[ωB97M-V//ωB97X-D3(BJ)] gas-phase dissociative ionization e⁻ + 1,3,5-C6H3F3 → C6H2F3⁺ (SMILES Fc1[c]c(F)cc(F)c1) + H + 2 e⁻, parent molecule: 1,3,5-trifluorobenzene: thermochemical threshold energy at 0 K = 14.54 eV
[ωB97M-V//ωB97X-D3(BJ)] gas-phase dissociative ionization e⁻ + TiCl2(NMe2) → TiCl2 + NMe2⁺ + 2 e⁻ (remark: not checked against measurements; unsure, as CCSD(T) disagrees; a ground state's spin is unsure; the ion is taken intact, though it has a lower isomer): thermochemical threshold energy at 0 K = 12.17 eV
[B2GP-PLYP-D3(BJ)//ωB97X-D3(BJ)] gas-phase negative ion formation via e⁻ + CF3CF2CHF2 → CHF2CFCF3⁻ + F, parent molecule: 1,1,1,2,2,3,3-heptafluoropropane (remark: not checked against measurements): thermochemical threshold energy at 0 K = 2.59 eV
[CCSD(T)//ωB97X-D3(BJ)] dissociative attachment process e + SiHFBr2 → Br⁻ + SiHFBr in the gas phase (remark: not checked against measurements): thermochemical threshold energy at 0 K = 0.79 eV
[ωB97M-V//ωB97X-D3(BJ)] the gas-phase dissociative ionization e⁻ + SiH3(iPr-amd) → SiH2(iPr-amd) + H⁺ + 2 e⁻, iPr-amd: N,N'-diisopropylacetamidinato (remark: not checked against measurements): thermochemical threshold energy at 0 K = 17.16 eV
[ωB97M-V//ωB97X-D3(BJ)] gas-phase negative ion formation via e⁻ + WF3Cl3 → WF3Cl2⁻ + Cl (remark: not checked against measurements): thermochemical threshold energy at 0 K = -0.64 eV
[ωB97M-V//ωB97X-D3(BJ)] gas-phase dissociative electron attachment e⁻ + GeCl2(OiPr) → GeCl2⁻ + OiPr (remark: not checked against measurements): thermochemical threshold energy at 0 K = 0.28 eV
[CCSD(T)//ωB97X-D3(BJ)] gas-phase ion-pair formation e⁻ + SnH2(NCMe) → SnH2⁻ + MeCN⁺ + e⁻, NCMe: acetonitrile (remark: not checked against measurements): thermochemical threshold energy at 0 K = 11.54 eV
[B2GP-PLYP-D3(BJ)//ωB97X-D3(BJ)] gas-phase dissociative ionization e⁻ + SnH2(iPr) → SnH2 + iPr⁺ + 2 e⁻ (remark: not checked against measurements): thermochemical threshold energy at 0 K = 8.73 eV
[ωB97M-V//ωB97X-D3(BJ)] gas-phase dissociative ionization e⁻ + SnMe2(tBu) → SnMe(tBu) + CH3⁺ + 2 e⁻ (remark: not checked against measurements): thermochemical threshold energy at 0 K = 11.49 eV
[B2GP-PLYP-D3(BJ)//ωB97X-D3(BJ)] the gas-phase dissociative ionization e⁻ + AlH2(iBu) → AlH2⁺ + iBu + 2 e⁻ (remark: not checked against measurements): thermochemical threshold energy at 0 K = 10.31 eV
[PBE0-D3(BJ)//ωB97X-D3(BJ)] gas-phase dissociative electron attachment e⁻ + ZnMeEt → ZnEt + CH3⁻ (remark: not checked against measurements): thermochemical threshold energy at 0 K = 3.04 eV
[r²SCAN-D4//ωB97X-D3(BJ)] gas-phase EI fragmentation pathway Ru(CO)2(PF3) + e⁻ → [Ru(CO)(PF3)]⁺ + CO + 2e⁻ (remark: not checked against measurements): thermochemical threshold energy at 0 K = 9.32 eV
[r²SCAN-D4//ωB97X-D3(BJ)] gas-phase dissociative ionization e⁻ + Ru(dmae) → Ru + dmae⁺ (rearranged) + 2 e⁻, dmae: 2-dimethylaminoethoxo (remark: not checked against measurements; a ground state's spin is unsure; an atom's spin-orbit lowering may be too small): thermochemical threshold energy at 0 K = 8.29 eV
[PBE0-D3(BJ)//ωB97X-D3(BJ)] the gas-phase ion-pair formation e⁻ + AsHF → AsH⁺ + F⁻ + e⁻ (remark: not checked against measurements): thermochemical threshold energy at 0 K = 10.55 eV
[CCSD(T)//ωB97X-D3(BJ)] the gas-phase dissociative ionization e⁻ + InMe(NEtMe) → In(NEtMe) + CH3⁺ + 2 e⁻ (remark: not checked against measurements): thermochemical threshold energy at 0 K = 10.55 eV
[r²SCAN-D4//ωB97X-D3(BJ)] the gas-phase dissociative ionization e⁻ + Bi(SiH3)3 → Bi(SiH3)2 + SiH3⁺ + 2 e⁻ (remark: not checked against measurements): thermochemical threshold energy at 0 K = 10.46 eV
[B2GP-PLYP-D3(BJ)//ωB97X-D3(BJ)] gas-phase dissociative electron attachment e⁻ + SbH2Me → SbH2 + CH3⁻ (remark: not checked against measurements): thermochemical threshold energy at 0 K = 2.37 eV
[PBE0-D3(BJ)//ωB97X-D3(BJ)] the gas-phase dissociative electron attachment e⁻ + ClF5 → ClF4 + F⁻ (remark: not checked against measurements): thermochemical threshold energy at 0 K = -1.60 eV
[B2GP-PLYP-D3(BJ)//ωB97X-D3(BJ)] gas-phase dissociative ionization e⁻ + BH(NEtMe) → BH + NEtMe⁺ (rearranged) + 2 e⁻ (remark: not checked against measurements): thermochemical threshold energy at 0 K = 9.88 eV
[r²SCAN-D4//ωB97X-D3(BJ)] the gas-phase dissociative ionization e⁻ + ZrF4(C2H4) → ZrF3(C2H4)⁺ + F + 2 e⁻ (remark: not checked against measurements): thermochemical threshold energy at 0 K = 13.07 eV
[B2GP-PLYP-D3(BJ)//ωB97X-D3(BJ)] gas-phase ion-pair formation e⁻ + HfCpMe3 → HfMe3⁺ + Cp⁻ + e⁻ (remark: not checked against measurements): thermochemical threshold energy at 0 K = 9.23 eV
[r²SCAN-D4//ωB97X-D3(BJ)] gas-phase DEA channel SiF3(OCH2CF3) + e⁻ → SiF3⁻ + OCH2CF3 (remark: not checked against measurements): thermochemical threshold energy at 0 K = 2.90 eV
[CCSD(T)//ωB97X-D3(BJ)] gas-phase dissociative electron attachment e⁻ + Pd(allyl)(NH2) → Pd(NH2) + allyl⁻ (remark: not checked against measurements): thermochemical threshold energy at 0 K = 2.56 eV
[ωB97M-V//ωB97X-D3(BJ)] electron-attachment-induced dissociation of gaseous CuBr into Br⁻ and a neutral copper atom (remark: not checked against measurements): thermochemical threshold energy at 0 K = 0.03 eV
[B2GP-PLYP-D3(BJ)//ωB97X-D3(BJ)] gas-phase ion-pair formation e⁻ + GaMe3(AsH3) → GaMe3⁻ + AsH3⁺ + e⁻ (remark: not checked against measurements): thermochemical threshold energy at 0 K = 10.13 eV
[PBE0-D3(BJ)//ωB97X-D3(BJ)] the gas-phase dissociative ionization e⁻ + RuF3 → RuF2 + F⁺ + 2 e⁻ (remark: not checked against measurements): thermochemical threshold energy at 0 K = 20.60 eV
[CCSD(T)//ωB97X-D3(BJ)] gas-phase ion-pair formation e⁻ + SeCl(NHMe) → Se(NHMe)⁺ + Cl⁻ + e⁻ (remark: not checked against measurements): thermochemical threshold energy at 0 K = 6.99 eV
[B2GP-PLYP-D3(BJ)//ωB97X-D3(BJ)] gas-phase dissociative electron attachment e⁻ + MoCpBr → MoBr + Cp⁻ (remark: not checked against measurements): thermochemical threshold energy at 0 K = 2.24 eV
[CCSD(T)//ωB97X-D3(BJ)] the gas-phase dissociative ionization e⁻ + InH2Et → InHEt⁺ + H + 2 e⁻ (remark: not checked against measurements): thermochemical threshold energy at 0 K = 9.15 eV
[B2GP-PLYP-D3(BJ)//ωB97X-D3(BJ)] the gas-phase dissociative ionization e⁻ + SiMe2(OEt) → SiMe2⁺ + OEt + 2 e⁻ (remark: not checked against measurements; a structure keeps a stray imaginary mode): thermochemical threshold energy at 0 K = 11.46 eV
[PBE0-D3(BJ)//ωB97X-D3(BJ)] gas-phase ion-pair formation e⁻ + CuCl(thf) → CuCl⁻ + THF⁺ + e⁻, thf: tetrahydrofuran (remark: not checked against measurements): thermochemical threshold energy at 0 K = 9.06 eV